We ran DFT-PBEsol on Cu2SiSe3 (Cc, #9) (biaxially strained by +2.25% in the (010) plane, cell otherwise fixed) and found that its strain energy is 10.02 meV atom⁻¹ and its average in-plane stress (σxx + σyy)/2 (tensile > 0) is 3.404 GPa.
When InSb (Pmna, #53) (-1.5% uniaxial deformation along [001]) is calculated with DFT-PBEsol (remark: doubtful), the strain energy is 1.995 meV atom⁻¹.
We ran PET-MAD-S 1.6 (machine-learned potential) on A15 V3Ge (Pm-3n, #223) (+3% uniaxial deformation along [110]) and found that its strain energy is 6.286 meV atom⁻¹ and its uniaxial tensile stress (negative in compression) is 5.069 GPa.
When h-BN (P63/mmc) (+0.5% uniaxial strain along [1-100]) is calculated with rev-vdW-DF2, the strain energy is 0.545 meV atom⁻¹ and the uniaxial tensile stress (negative in compression) is 4.144 GPa.
When Zr4HfSiN2 (P-6m2, #187) (under biaxial strain of +1.2% in the (0001) plane) is calculated with MACE-MPA-0 (machine-learned potential), the strain energy is 3.839 meV atom⁻¹ and the average in-plane stress (σxx + σyy)/2 (tensile > 0) is 3.056 GPa.
We ran DFT-PBEsol on CrAu5 (C2/m) (+2% uniaxial strain along [001], other dimensions held) (remark: doubtful) and found that its strain energy is 4.148 meV atom⁻¹.
When wurtzite-derived Mg2PN3 (under biaxial strain of +2.4% in the (100) plane) is calculated with DFT-r2SCAN (remark: doubtful: two programs disagree under PBEsol), the strain energy is 11.16 meV atom⁻¹.
We ran r2SCAN+D3(BJ) on C4H5N3O5 (P-1, #2) (under biaxial strain of +0.75% in the (001) plane) and found that its strain energy is 0.124 meV atom⁻¹ and its average in-plane stress (σxx + σyy)/2 (tensile > 0) is 0.294 GPa.
We ran MACE-MPA-0 (machine-learned potential) on BaSnZrTiO6 (P4mm, #99) (under biaxial strain of -2.25% in the (001) plane) and found that its strain energy is 6.989 meV atom⁻¹ and its average in-plane stress (σxx + σyy)/2 (tensile > 0) is -3.489 GPa.
We ran PET-MAD-S 1.6 (machine-learned potential) on ZrTiIr (Imma, #74) (under biaxial strain of +0.5% in the (001) plane) and found that its strain energy is 0.490 meV atom⁻¹ and its average in-plane stress (σxx + σyy)/2 (tensile > 0) is 0.898 GPa.
When Ga3In3P2Sb4 (Cm, #8) (under biaxial strain of +1.5% in the (001) plane) is calculated with PET-OMat-S (machine-learned potential), the strain energy is 3.903 meV atom⁻¹ and the average in-plane stress (σxx + σyy)/2 (tensile > 0) is 1.391 GPa.
When V3Fe4 (I4/mmm, #139) (biaxially strained by +2% in the (001) plane, cell otherwise fixed) is calculated with PET-OMat-S (machine-learned potential), the strain energy is 11.99 meV atom⁻¹ and the average in-plane stress (σxx + σyy)/2 (tensile > 0) is 7.734 GPa.
We ran GFN1-xTB (tight binding) on Ga2AlPAs2 (Imm2) (-3% biaxial strain in the (010) plane, other dimensions held) and found that its strain energy is 20.77 meV atom⁻¹ and its average in-plane stress (σxx + σyy)/2 (tensile > 0) is -5.235 GPa.
When TaAs2 (C2/m) (+3% uniaxial strain along [010], other dimensions held) is calculated with DFT-r2SCAN, the strain energy is 11.39 meV atom⁻¹ and the uniaxial tensile stress (negative in compression) is 6.624 GPa.
We ran MACE-MPA-0 (machine-learned potential) on Fe4Co4N (I4/mmm, #139) (+2.4% [110]/[001] shear strain) and found that its strain energy is 2.545 meV atom⁻¹ and its shear stress component is 3.099 GPa.
When Mn3CoNi4 (P4/mmm) (+3% biaxial strain in the (001) plane, other dimensions held) is calculated with MEAM (force field), the strain energy is 21.85 meV atom⁻¹ and the average in-plane stress (σxx + σyy)/2 (tensile > 0) is 9.407 GPa.
When ordered Sn0.2Si0.8 (I-4m2, #119) (under biaxial strain of +2% in the (001) plane) is calculated with GFN1-xTB (tight binding), the strain energy is 6.138 meV atom⁻¹ and the average in-plane stress (σxx + σyy)/2 (tensile > 0) is 2.053 GPa.
When delafossite ScCuO2 (R-3m, #166) (under biaxial strain of +1.5% in the (11-20) plane) is calculated with rigid-ion Morse (force field), the strain energy is 6.869 meV atom⁻¹ and the average in-plane stress (σxx + σyy)/2 (tensile > 0) is 5.583 GPa.
We ran PET-OMat-S (machine-learned potential) on Sr2CoB2O6 (C2/m, #12) (under biaxial strain of +3% in the (001) plane) and found that its strain energy is 15.10 meV atom⁻¹ and its average in-plane stress (σxx + σyy)/2 (tensile > 0) is 6.209 GPa.
We ran BLYP on CuGaSi2O6 (R3) (+2% biaxial strain in the (0001) plane) and found that its strain energy is 10.29 meV atom⁻¹ and its average in-plane stress (σxx + σyy)/2 (tensile > 0) is 8.213 GPa.
When Hg3WN4 (I-42m, #121) (-2% uniaxial deformation along [001]) is calculated with DFT-r2SCAN, the strain energy is 1.239 meV atom⁻¹ and the uniaxial tensile stress (negative in compression) is -1.153 GPa.
When Bi3SbV4O16 (P2, #3) (under biaxial strain of -0.8% in the (100) plane) is calculated with PET-OMat-S (machine-learned potential), the strain energy is 0.587 meV atom⁻¹ and the average in-plane stress (σxx + σyy)/2 (tensile > 0) is -0.865 GPa.
We ran SevenNet-l3i5 (machine-learned potential) on NiCo4Ge2 (R-3m, #166) (under biaxial strain of -1.5% in the (0001) plane) and found that its strain energy is 6.107 meV atom⁻¹ and its average in-plane stress (σxx + σyy)/2 (tensile > 0) is -5.367 GPa.
We ran PET-OMat-S (machine-learned potential) on CaLa2RhO6 (R-3, #148) (under biaxial strain of -1.5% in the (0001) plane) and found that its strain energy is 4.707 meV atom⁻¹ and its average in-plane stress (σxx + σyy)/2 (tensile > 0) is -3.619 GPa.
When CaAu2GeS2Se2 (C2) (-2.4% biaxial strain in the (100) plane) is calculated with MACE-MPA-0+D3(BJ) (machine-learned potential), the strain energy is 3.069 meV atom⁻¹ and the average in-plane stress (σxx + σyy)/2 (tensile > 0) is -0.879 GPa.
We ran SevenNet-l3i5 (machine-learned potential) on Mn2FeCoNi2 (P3m1, #156) (+4.5% [11-20]/[1-100] shear strain) and found that its strain energy is 7.604 meV atom⁻¹ and its shear stress component is 4.683 GPa.
We ran PET-OMat-S (machine-learned potential) on MnB4 (Immm, #71) (under biaxial strain of -2.4% in the (100) plane) and found that its strain energy is 20.09 meV atom⁻¹ and its average in-plane stress (σxx + σyy)/2 (tensile > 0) is -19.29 GPa.
When Y7In2Se3 (C2/m, #12) (under biaxial strain of +1.5% in the (001) plane) is calculated with DFT-PBEsol, the strain energy is 2.909 meV atom⁻¹ and the average in-plane stress (σxx + σyy)/2 (tensile > 0) is 1.178 GPa.
When TiPd3 (Pmmn, #59) (biaxially strained by +3% in the (001) plane, cell otherwise fixed) is calculated with DFT-r2SCAN, the strain energy is 32.76 meV atom⁻¹ and the average in-plane stress (σxx + σyy)/2 (tensile > 0) is 11.02 GPa.
When CsCuAs (C2/m, #12) (under biaxial strain of -1% in the (100) plane) is calculated with PET-OMAD-S (machine-learned potential), the strain energy is 1.056 meV atom⁻¹ and the average in-plane stress (σxx + σyy)/2 (tensile > 0) is -0.572 GPa.
When Al4SiC4 (P63mc, #186) (under biaxial strain of -1% in the (0001) plane) is calculated with PET-OMAD-S+D3(BJ) (machine-learned potential), the strain energy is 3.236 meV atom⁻¹ and the average in-plane stress (σxx + σyy)/2 (tensile > 0) is -4.888 GPa.
We ran PET-MAD-S 1.6 (machine-learned potential) on Cs2Rb2HgSb2 (R-3m, #166) (under biaxial strain of -2% in the (0001) plane) and found that its strain energy is 2.664 meV atom⁻¹ and its average in-plane stress (σxx + σyy)/2 (tensile > 0) is -0.512 GPa.